First-principles data

| compound | space group | system | functional | result |
|---|---|---|---|---|
| BiFeMnO<sub>6</sub>Sb | R3 | - | PBEsol | volume 12 Å³ per atom |
| BaC<sub>2</sub>N<sub>2</sub>S<sub>2</sub> | C2/c | neutral vacant N site, 28-atom cell | r²SCAN | mean outward shift of the defect site's first shell of neighbours -0.733 Å; largest shift of a host atom 0.756 Å |
| A-type Y2O3 | P-3m1 | - | r2SCAN+D3(BJ)-ATM | hole mass (harmonic mean over directions) 0.952 m_e |
| GaSn (10-10) surface | P6<sub>3</sub>/mmc | 15.3 Å film | PBE | mean distance to the nearest neighbour 2.816 Å; distance between the film's outermost nuclei 12.95 Å; shortest distance between two atoms 2.580 Å |